Calculated properties

Q: What does MACE-MPA-0+D3(BJ) (machine-learned potential) give for SnZrSi2O8 in P3m1 (remark: without LO-TO splitting)?
A: The top zone-centre optical mode is 1097 cm-1.

Q: What does optB88-vdW give for Cs2AgScCl6 in Fm-3m (remark: without LO-TO splitting)?
A: The top zone-centre optical mode is 300 cm-1.